- AlN, Cl at an interstitial site (Cl_i), most stable configuration on the diffusion path: PBEsol (remark: not checked against measurements) lowest principal value of the elastic dipole (positive if it expands the crystal) (charge +1, Fermi level at the valence band top) 9.7 eV, middle principal value of the elastic dipole (positive if it expands the crystal) (charge +1, Fermi level at the valence band top) 15.7 eV, highest principal value of the elastic dipole (positive if it expands the crystal) (charge +1, Fermi level at the valence band top) 34.4 eV
- amorphous HfO2 with 6.7 OH per nm², inhibitor layer of chlorotrimethylsilane (bound by SiMe3Cl + H* → SiC3H9* + HCl), 1.19 nm² cell: rev-vdW-DF2//r²SCAN+rVV10 (remark: r2SCAN+rVV10 missed its lab check on layers' densities and losses; one patch of a glass that a learned potential made) saturation coverage (until sites run out or further molecules gain over 0.5 eV less than the first) 2.5 molecules per nm²
- rupture of the Si–N bond of Si(NH2)3-N(SiH3)2 (a molecular model of silicon nitride) by the OH⁻ anion together with the N(CH3)4⁺ cation in water, associative reaction path, 1 M etchant as a preformed complex, 3 added explicit waters: ωB97M-V/C-PCM//B3LYP-D4 (remark: this method missed its lab check) Gibbs energy of the reactant complex relative to the separated reactants (25 °C) 28.9 kJ/mol, Gibbs energy of the first transition state relative to the separated reactants (Si-O forms, 25 °C) 54.1 kJ/mol, Gibbs energy of the intermediate relative to the separated reactants (adduct, 25 °C) 31.3 kJ/mol, Gibbs energy of the second transition state relative to the separated reactants (Si-N breaks and H transfer, 25 °C) 56.1 kJ/mol, Gibbs energy of the product complex relative to the separated reactants (25 °C) -28.9 kJ/mol
- SbH3 adsorbed on bare Cu(111), coverage 1.14 per nm², intact: r²SCAN+rVV10 (remark: at best metastable, as a reacted form is lower in r2SCAN+rVV10) deformation energy of the surface 0.01 eV, deformation energy of the adsorbate 0.04 eV, interaction energy of the deformed adsorbate and surface -0.92 eV, nonlocal dispersion term of the adsorption energy -0.27 eV, zero-point energy change on adsorption 0.04 eV, highest harmonic wavenumber of the adsorbate 1952 cm-1
- Rh(acac)3 adsorbed on Si-terminated MnP-type RhSi(011) (axes b < a < c) precovered with 2.5 N(CH3)2 per nm², 1.58 nm² cell, acac: acetylacetonate: rev-vdW-DF2 (remark: this method missed its lab check on clean surfaces) adsorption energy (negative if bound) -1.11 eV
- HfO2:La,Ti (P21/c monoclinic), La on 12.5% and Ti on 6.25% of cation sites, compensating vacancies on 3.12% of O sites, σ = 0, single SQS configuration, Hf26La4Ti2O62: HSE06 on r²SCAN+rVV10 geometries (remark: not checked against measurements) calculated band gap (counting any defect levels) 4.53 eV
- ZrO2:Ti (Pca2₁, Ti on 6.25% of cation sites), biaxially strained (0%) (001) film, single Zr30Ti2O64 SQS, coherent polarization reversal through the tetragonal structure: HSE06 on r²SCAN+rVV10 geometries calculated band gap (at the transition state) 4.86 eV
- P21/c HfO2 with 6.25% of the cations replaced by Ce, in-plane lattice fixed to the polar phase's (111) plane at +1% biaxial strain, most stable orientation of this phase, one Hf30Ce2O64 special quasirandom structure: PBEsol (remark: not checked against measurements; the monoclinic phase is strongly distorted) mean static permittivity (at fixed strain) 35.0, static permittivity normal to the film (at fixed strain, with its long axis at about 55° to the film's normal, its twofold axis at about 55° to the film's normal and the normal within its acute angle) 24.8, mean optical permittivity 5.10, lowest principal static permittivity (at fixed strain) 18.0, middle principal static permittivity (at fixed strain) 26.6, highest principal static permittivity (at fixed strain) 60.2
- zinc-blende-type AlN alloyed with B and Lu at cation fractions of 8.33% and 8.33%, respectively, σ = 0, single SQS configuration, Al40B4Lu4N48: PBEsol (remark: not checked against measurements) energy relative to the wurtzite phase 44.2 meV per formula unit
- Al-substituted rutile TiO2 (16-f.u. supercell, 2 Al_Ti, 1 oxygen vacancy), epitaxial (101) film at a biaxial strain of 0%, most stable of the arrangements tested, Cm phase: PBEsol (remark: not checked against measurements; functionals give different space groups; for one orientation of the dopants) lowest zone-center optical phonon (47-atom cell, no LO-TO splitting) 65 cm-1, highest zone-center optical phonon (47-atom cell, no LO-TO splitting) 883 cm-1
- W adatom on Ta(2 ML)/W(110), pseudomorphic: PBEsol (remark: the same calculation in r2SCAN+rVV10 missed its lab check on metal adatoms; the added element's arrangement is assumed) adsorption energy from the free atom (negative if bound) -6.759 eV
- isolated system of one neutral iridium atom and one neutral lead atom, state: lowest found, energy reference: free atoms: scalar-relativistic LDA (remark: not checked against measurements) interaction energy (0.45 Å apart) 8196.7 eV, interaction energy (0.5 Å apart) 5690.8 eV, interaction energy (0.6 Å apart) 2970.3 eV, interaction energy (0.7 Å apart) 1667.0 eV, interaction energy (0.8 Å apart) 976.1 eV, interaction energy (0.9 Å apart) 591.4 eV
- gas-phase ion-pair formation e⁻ + GeH3Et → GeH2Et⁺ + H⁻ + e⁻: ωB97M-V//ωB97X-D3(BJ) (remark: not checked against measurements) thermochemical threshold energy at 0 K 9.92 eV
- SiO2 in P3_121, α-quartz phase, sheared on the (11-20) plane in the [0001] direction, remaining stresses relaxed to zero: r2SCAN (remark: the indices depend on the axes' setting, which may be turned 180° about c from the usual one; on a coarse k-mesh that may miss the band edges) band gap (at r2SCAN's highest stress) 6.32 eV
- amorphous Al2O3 with 7.2 OH per nm², reaction O-H* + Ru(EtCp)2 → O-Ru(EtCp)* + EtCpH (Ru(EtCp)2 = bis(ethylcyclopentadienyl)ruthenium) at a full inhibitor layer of bis(dimethylamino)dimethylsilane (bound by SiMe2(NMe2)2 + H* → SiC4H12N* + C2H7N; 1.8 per nm²), less one molecule per cell,, 1.11 nm² cell: optB88-vdW//r²SCAN+rVV10 (remark: not checked against measurements; an unconfirmed saddle; one patch of a glass that a learned potential made; the slab has a lower form) transition-state energy (relative to the separated reactants) 0.39 eV, activation barrier (from the adsorbed state) 1.82 eV, shift of the transition-state energy by the inhibitor (inhibited less uninhibited surface, each at its best site) -0.15 eV
- C in Fd-3m, [111] tensile test under a steady hydrostatic tensile preload of 2 GPa, otherwise free to deform, stress and strain zeroed after preloading: PBEsol true tensile stress (at 1% tensile strain) 11.6 GPa, true tensile stress (at 2.5% tensile strain) 27.6 GPa, true tensile stress (at 5% tensile strain) 50.4 GPa, true tensile stress (at 7.5% tensile strain) 68.2 GPa, true tensile stress (at 10% tensile strain) 80.6 GPa, true tensile stress (at 12.5% tensile strain) 86.4 GPa
- amorphous InGaZnO4, H atom (neighbours In at 1.94 Å (which has 5 O), In at 2.23 Å (5 O); nearest O at 2.65 and 2.76 Å) at an O vacancy holding two H (charge +2; as one H on metal and a hydroxyl; the missing O was bonded to 3 In and 1 Ga; nearest metals In at 2.1 Å, In at 2.2 Å, Ga at 2.3 Å, In at 2.4 Å and Ga at 3.4 Å): HSE06 on r²SCAN geometries (remark: such values missed their lab check, which had only other elements; a learned potential made the glass) quadrupole coupling C_Q of ²H 0.026 MHz, field-gradient asymmetry η 0.51
- monoclinic Hf0.5Zr0.5O2 (P21/c) alloyed with Y and Ta at 6.25% and 6.25% of the metal sites, respectively, σ = 0, single SQS configuration, Hf14Zr14Y2Ta2O64: HSE06 on r²SCAN+rVV10 geometries (remark: not checked against measurements) highest filled level relative to the polar Pca21 phase's (aligned at the anions) 0.01 eV, lowest empty level relative to the polar Pca21 phase's (aligned at the anions) -0.17 eV
- an isolated pair of neutral P and Pt atoms, lowest electronic state found, relative to the separate atoms: scalar-relativistic MP2 (remark: not checked against measurements; lacks spin-orbit coupling, which matters here) interaction energy (1.6 Å apart) 1.089 eV, interaction energy (1.8 Å apart) -3.465 eV, interaction energy (2 Å apart) -4.420 eV
- the aqueous cleavage of the Si-Ge bond of SiH3-GeH3 (a cluster model of SiGe) by F⁻, 3 further explicit waters, etchant at 1 mol/L, associative path: PBE0-D3(BJ)/SMD//B3LYP-D4 (remark: this method missed its lab check; the change with temperature is unreliable; ωB97M-V's barriers for Ge and SiGe are far above those from measured etch rates) log10 of the Eyring rate per bond in s⁻¹ (80 °C, 1 mol/L of etchant) 0.1
- bare Al(111), C atom (bonded to 2 C and N) of intact adsorbed aniline, coverage 0.91 per nm²: r²SCAN+rVV10 bond length C-C 1.39 Å, bond length C-N 1.43 Å, height above the adsorbate-free surface's top heavy atom 3.0 Å
- amorphous AlF3, reaction Al* + F* + Hhfac(g) → Al(hfac)* + HF(g) at a top Al atom (originally bonded to 5 F), 1.39 nm² cell: rev-vdW-DF2//r²SCAN+rVV10 (remark: not checked against measurements; one site of one small amorphous model) reaction energy of the ligand's uptake -0.27 eV
- hydroxylated m-ZrO2(-111) slab carrying 4.5 bridging OH per nm², reaction [C2H3O2]* + Hf(NMe2)4 → NMe2* + [C2H3O2]Hf(NMe2)3* (Hf(NMe2)4 = tetrakis(dimethylamido)hafnium) at a full inhibitor layer of acetic acid (bound by AcOH + OH* → C2H3O2* + H2O; 4.5 per nm²), less one molecule per cell,, cell footprint 1.33 nm²: r²SCAN+rVV10 (remark: an unconfirmed saddle) reacting Hf-O distance at the transition state 2.02 Å, reacting N-Zr distance at the transition state 2.15 Å, reacting Hf-N distance at the transition state 3.30 Å, reacting O-Zr distance at the transition state 3.59 Å
- MgO, La dopant on a Mg site (La_Mg), q = +1, n_def = 1 × 10²⁰ cm⁻³, no scattering by free carriers: HSE06 (partly with r²SCAN force constants) + T-matrix and Boltzmann transport (remark: the same calculation in r2SCAN missed its lab check on dopants that give free carriers; the defect's scattering is probably a little low) lattice thermal conductivity at 200 K 47.5 W/(m K), lattice thermal conductivity at 400 K 27.5 W/(m K), lattice thermal conductivity at 600 K 19.0 W/(m K)
- gas-phase dissociative ionization e⁻ + GeH(OMe)3 → GeH(OMe)2 + OCH3⁺ (rearranged) + 2 e⁻: B2GP-PLYP-D3(BJ)//ωB97X-D3(BJ) (remark: not checked against measurements) thermochemical threshold energy at 0 K 11.11 eV
- gas-phase reaction ScCl2(SH) → ScCl2 + SH: a collision-limit estimate on PBE0-D3(BJ) (remark: not checked against measurements) log10 of an upper bound on the high-pressure rate constant in s⁻¹ (200 °C) -24.4, log10 of an upper bound on the high-pressure rate constant in s⁻¹ (300 °C) -17.1, log10 of an upper bound on the high-pressure rate constant in s⁻¹ (400 °C) -12.0
- gaseous MoCp(NO), name: (cyclopentadienyl)(nitrosyl)molybdenum: B2GP-PLYP-D3(BJ)//ωB97X-D3(BJ) (remark: not checked against measurements; a ground state's spin is unsure) vertical ionization energy 6.58 eV, adiabatic ionization energy 6.39 eV
- 4H-SiC, Li at an interstitial site (Li_i), polytype 4H, defect charge +1, defect conc. 1E20/cm3, excl. free-carrier scattering, directional avg.: r²SCAN + T-matrix and Boltzmann transport (remark: this method missed its lab check on dopants that give free carriers; the defect's scattering is probably a little low) reduction of the lattice thermal conductivity at 300 K 18 %, added thermal resistivity at 300 K 0.50 m K/kW
- gas-phase dissociation BCl3(NHMe2) → BCl2(NHMe2) + Cl: CCSD(T)//ωB97X-D3(BJ) (remark: not checked against measurements) bond dissociation energy at 0 K 4.96 eV
- interstitial Ir in amorphous Cu50Zr50, geometry-optimized from the largest cavities, site average: RPBE on r²SCAN geometries (remark: the same calculation in r2SCAN missed its lab check; a learned potential made the glass; some hops end in hardly any well; other atoms move most in some hops; single hops understate the barrier to diffusion) barrier of the easiest single hop 0.56 eV
- W at the Σ7 symmetric tilt grain boundary with [0001] tilt axis and (21-30) boundary plane in hcp Ru, replacing Ru at the most open boundary site, coverage of one solute atom per 0.61 nm²: r2SCAN (remark: this method missed its lab check) segregation energy from a substitutional site in bulk Ru (negative if bound) -0.29 eV
- amorphous SiO2 between Mo(110) electrodes with 1.8 more O per nm², O atom (bonded to 2 Si at 1.62 Å with an angle of 139°; 4.4 Å into the amorphous SiO2 from the electrode's outer plane) in a stack: LAK ΔSCF on r²SCAN geometries (remark: atoms' shifts narrowly missed their lab check; one small model of the interface; the stack has a lower, rebuilt form; the shift's zero is unsure by a few tenths of an eV) core-level O 1s binding-energy shift (relative to the mean line 3 to 5.5 Å from the metal in the amorphous SiO2) 0.45 eV